At the HSE12s level, Co₃Ni₅Cu₂ (space group P3m1) shows a density of electronic states g(E) within roughly 0.4 eV on either side of the Fermi level of 0.344 states/eV per atom, a spin polarization near the Fermi level of -31.75 % and a highest spin moment of any atom of 2.269 μB.
At the BEEF-vdW level, LaPd₂Hg₂ (space group Fmmm) shows a density of electronic states g(E) within roughly 0.4 eV on either side of the Fermi level of 0.594 states/eV per atom.
At the r2SCAN level, the BaCu₂Al (11-20) surface (space group R-3m) (12.8 Å thick film) (remark: doubtful) shows a density of electronic states g(E) within roughly 0.2 eV on either side of the Fermi level of 0.692 states/eV per atom.
According to r2SCAN, Hf3Sn5B4N4 (space group Cm) (remark: doubtful: it includes the strain energy of another functional's geometry) has an enthalpy of mixing ΔH_mix from the Cmcm end members Hf₂BN and Sn₂BN of 29.41 meV/atom.
According to PBEsol, Ca substituting for Sr in KSr2Nb3O9 (space group P-3m1) (1 in 4) has a density of electronic states g(E) within roughly 0.4 eV on either side of the Fermi level of 0.210 states/eV per atom.
According to r²SCAN+D3(BJ)-ATM, the IrAg₂Zn₈ (001) surface (space group Immm) (17.0 Å thick film) has a density of electronic states g(E) within roughly 0.2 eV on either side of the Fermi level of 0.304 states/eV per atom.
According to r²SCAN+SOC, W_Ca in MgZn2-type CaCd₂ (sublattice concentration 1/12) has a density of electronic states g(E) within roughly 0.4 eV on either side of the Fermi level of 0.498 states/eV per atom.
According to SG4, a neutral Ga vacancy (site 2 of 4) in Ga4N3As (space group Pmn21) (32-atom cell, from the pure elements) (remark: doubtful: it includes the strain energy of another functional's geometry) has a formation energy of 4.26 eV.
At the HSE06 level, Fe substituting for Co in Rb2RhCo2S4 (space group Fmmm) (1 in 8) shows a calculated largest E_g near the Fermi energy of 1.532 eV, a calculated energy gap between occupied and unoccupied states of 1.532 eV, a total magnetization of the cell of 13 μB and a highest spin moment of any atom of 2.322 μB.
According to PBEsol, Caᵢ⁰ in Ca₃Sn (space group P6₃/m) (24-atom host supercell, Ca-rich regime) has a formation energy of 3.13 eV.
At the HSE06 level, Mn₂IrRh₂PtAl₂ (space group P-4m2) shows a density of electronic states g(E) within roughly 0.4 eV on either side of the Fermi level of 0.132 states/eV per atom, a spin polarization near the Fermi level of 19.83 % and a highest spin moment of any atom of 4.151 μB.
At the r2SCAN level, Co5PdHfGe4 (space group Amm2) shows a mean atomic volume of 13.2 Å3/atom.
At the PBEsol level, Bi_Fe in FeB (space group Cmcm) (sublattice concentration 1/12) (remark: doubtful: it relaxed to a cell whose proportions differ from the given one's by over 8%) shows a density of electronic states g(E) within roughly 0.4 eV on either side of the Fermi level of 0.671 states/eV per atom, a spin polarization near the Fermi level of -24.30 %, a total magnetization of the cell of 5.58 μB and a highest spin moment of any atom of 1.052 μB.
At the r2SCAN level, v_Zn⁰ (site 2 of 3) in ZrPt₆Zn₅ (space group C2/m) (36-atom simulation cell) shows an average outward displacement of the defect's nearest neighbors of -0.028 angstrom and a greatest distance moved by any host atom of 0.170 angstrom.
According to PBEsol, the MgSc₂Pt₂ (100) surface (space group P4/mbm) (3.7 Å thick film) has a vacuum work function of 3.31 eV.
At the MGGAC level, the (110) surface of LaSb (space group P4/mmm) (11.7 Å film) (remark: doubtful) shows a density of electronic states g(E) within roughly 0.2 eV on either side of the Fermi level of 0.425 states/eV per atom.
According to PBEsol, Bi substituting for Zn in ZnBF5 (space group C2/c) (1 in 4) (remark: doubtful: two programs disagree under PBEsol) has a highest spin moment of any atom of 0.221 μB.
At the mBEEF level, Al₄NPAs₂ (space group I-42m) shows an average electron effective mass of 0.24 m0.
According to PBEsol, Cl_C in Ti₂GaC MAX phase (sublattice concentration 1/8) has a density of electronic states g(E) within roughly 0.4 eV on either side of the Fermi level of 0.428 states/eV per atom.
According to PBEsol, TiNi4P2 (space group P42/mnm) has an E_f of -0.78 eV per atom.
According to r²SCAN+D3(BJ), Sb substituting for Se in CsHSe (space group R3m) (1 in 16) has a substitution energy of 2.68 eV.
According to PBEsol, IrPdPtAgO₆ (space group R3) has an incompressibility of 181 GPa.
According to HSE06, N_O (next to 1 Sn) in Sr₄MnSnO₈ (space group P4/mmm) (sublattice concentration 1/16) (remark: not the ground state) has a total magnetization of the cell of 5 μB and a highest spin moment of any atom of 2.853 μB.
According to OFR2, Cu₂ZnAlGa (space group Fmm2) (remark: doubtful: it includes the strain energy of another functional's geometry) has an E_f of -0.13 eV per atom.
At the PBEsol+SOC level, the Ni₃Cu (11-20) surface (space group R-3m) (3.7 Å thick film) shows a surface energy γ of 2.48 J/m^2.
According to HSE06, the Ni₂AgAl₃ (11-20) surface (space group P3m1) (5.6 Å thick film) has a vacuum work function of 4.26 eV.
According to SevenNet-l3i5 (machine-learned potential), S_O (site 1 of 3) in double perovskite Ca₂AlTaO₆ (sublattice concentration 1/24) has a substitution energy of 4.54 eV.
At the r2SCAN level, NbMn₄P₂ (space group P4₂/mnm) shows an E_f of -0.37 eV per atom.
According to PBEsol, CdInPS (space group R3m) has a mean atomic volume of 25.0 Å3/atom.
At the optB88-vdW level, Ru_Sr⁰ in SrRu₂IrGa₄ (space group R-3m) (relative to the pure elements, supercell of 32 atoms) (remark: doubtful: it includes the strain energy of another functional's geometry) shows a formation energy of 3.85 eV.
According to HSE06, Ni_In⁰ in ordered TiPdNiIn₀.₅Al₀.₅ (space group P-4m2) (32-atom simulation cell) (remark: doubtful: the average over energy may be far from the value at the Fermi level itself, and can even change the other way) has a density of electronic states g(E) within roughly 0.4 eV on either side of the Fermi level of 0.501 states/eV per atom.
At the PBEsol level, the BaYCo₄P₄ (101) surface (space group P4/mmm) (7.0 Å thick film) shows an average distance from each atom to its closest neighbor of 2.316 angstrom, an extent of the slab's atomic coordinates along the surface normal of 6.294 angstrom and a minimum nearest-neighbour distance of 2.075 angstrom.